First-principles data

rubidium gold chloride (Rb4AuCl3) (Pm-3m); EV93; mean electronic relative permittivity 2.490; long-wavelength refractive index (mean over directions) 1.578; birefringence (extraordinary less ordinary index) 0.000
Sb3GaS3Se3 (R3); HLE16; mean electronic relative permittivity 12.54; long-wavelength refractive index (mean over directions) 3.541
barium strontium calcium oxide (BaSr3Ca2O6) (C2/m); r2SCAN+D3(BJ); mean electronic relative permittivity 3.616; long-wavelength refractive index (mean over directions) 1.901
SrPbO3 (strontium plumbate) (R-3); AK13; mean electronic relative permittivity 4.087; long-wavelength refractive index (mean over directions) 2.022; birefringence (extraordinary less ordinary index) -0.209
gallium aluminum phosphide (Ga3AlP4) (Pm); PBEsol; mean electronic relative permittivity 9.911; long-wavelength refractive index (mean over directions) 3.148
Cd5HgS4Se2 (C2); r2SCAN+D3(BJ) (remark: doubtful); mean electronic relative permittivity 7.947; long-wavelength refractive index (mean over directions) 2.819
BaNbSbO6 (Cm); r2SCAN+D3(BJ); mean electronic relative permittivity 3.700; long-wavelength refractive index (mean over directions) 1.924
sodium indium selenide (NaInSe2) (C2), same cell size and shape as NaInS2; PBEsol (remark: doubtful); mean electronic relative permittivity 7.057; long-wavelength refractive index (mean over directions) 2.657
MgZn4S3Te2 (Imm2); PBEsol (remark: doubtful); mean electronic relative permittivity 6.850; long-wavelength refractive index (mean over directions) 2.617
cadmium zinc telluride (CdZnTe2) (I-42d); PBEsol (remark: doubtful); mean electronic relative permittivity 9.089; long-wavelength refractive index (mean over directions) 3.015
Sr2ZnPbTe4 (P2/m); PBEsol (remark: doubtful); mean electronic relative permittivity 11.04; long-wavelength refractive index (mean over directions) 3.322
cesium bismuth sulfide (CsBiS2) (R3m); PBEsol (remark: doubtful); mean electronic relative permittivity 7.899; long-wavelength refractive index (mean over directions) 2.811
Na4Ag2BrCl5 (Cmmm); PBEsol; mean electronic relative permittivity 3.559; long-wavelength refractive index (mean over directions) 1.886
SbNbO4 (P21/c); r2SCAN+D3(BJ)-ATM; mean electronic relative permittivity 5.220; long-wavelength refractive index (mean over directions) 2.285; vs experimental value: SbNbO4 (stibiocolumbite, Pna21): refractive index = 2.4588 (at 589 nm, greatest principal value, natural mineral, may contain Ta)
mercury magnesium telluride (HgMg3Te4) (Amm2), uniaxial strain ∥ [001]: +2%, transverse dimensions constant; PBEsol (remark: doubtful); mean electronic relative permittivity 7.393; long-wavelength refractive index (mean over directions) 2.719
gallium aluminum nitride (Ga4AlN5) (I-4); r2SCAN+D4; mean electronic relative permittivity 5.185; long-wavelength refractive index (mean over directions) 2.277; birefringence (extraordinary less ordinary index) 0.000; vs experimental value: Al0.2Ga0.8N (alloy, P63mc): electronic permittivity = 4.65 (film, along c, infrared reflectance fit)
thallium cadmium zinc fluoride (Tl2CdZnF6) (P4/mmm), under biaxial strain of -1.2% in the (001) plane; PBEsol; mean electronic relative permittivity 3.416; long-wavelength refractive index (mean over directions) 1.848; birefringence (extraordinary less ordinary index) -0.004
Mg2ZnCd3Se2Te4 (C2); PBEsol (remark: doubtful); mean electronic relative permittivity 7.394; long-wavelength refractive index (mean over directions) 2.719
strontium lead sulfide (SrPb3S4) (R-3m); r2SCAN (remark: doubtful); mean electronic relative permittivity 9.128; long-wavelength refractive index (mean over directions) 3.021
Ag3TeF (R3); AK13; mean electronic relative permittivity 6.832; long-wavelength refractive index (mean over directions) 2.614
BaSr7Si16 (Pm); PBEsol (remark: doubtful); mean electronic relative permittivity 16.34; long-wavelength refractive index (mean over directions) 4.043
potassium indium iodide (K3InI4) (I4/mmm), uniaxially strained by +1% along [100]; r2SCAN; mean electronic relative permittivity 3.545; long-wavelength refractive index (mean over directions) 1.883
Li2ThGeSeS3 (Pm); PBEsol (remark: doubtful); mean electronic relative permittivity 8.216; long-wavelength refractive index (mean over directions) 2.866
strontium magnesium cadmium hydride (SrMgCdH6) (P312); PBEsol; mean electronic relative permittivity 4.584; long-wavelength refractive index (mean over directions) 2.141; birefringence (extraordinary less ordinary index) -0.137